Simulation summary

[r²SCAN+rVV10] W substituting for Hf near the interface of amorphous HfO2 on single-layer WS2, 2.3 Å deep in the a-HfO2 layer measured from interface 1, bonded to 6 O (remark: one site in one model; one charge is only metastable; the same calculation in HSE06 missed its lab check): ε(+1/0) − E_VBM (monolayer WS2) = 2.46 eV